Calculations on a (010)-oriented BaCoMnGe2 surface (Fdd2) (t_film = 10.6 Å) with SevenNet-0 (machine-learned potential) yield a surface energy γ of 0.83 J m-2.

With r2SCAN, we obtain for Zn7Ag (P-6m2) a density of 8.108 g/cc, a mean nearest-neighbor separation of 2.709 Å, a lattice parameter a of 5.456 Å, a lattice constant c of 4.493 Å, an average bond length from Zn to its 12 closest atoms of 2.735 Å and an average bond length from Ag to its 12 closest atoms of 2.743 Å.